When Ar at the Σ5 (001) twist GB in bcc Mo (most energetically favourable site, 1 impurity atom per 0.99 nm²) is calculated with r2SCAN, the shortest Ar-Mo distance from the solute is 2.44 Å, the Bader charge of the Ar solute is -0.27 e and the Voronoi volume of the Ar solute is 18.2 Å³.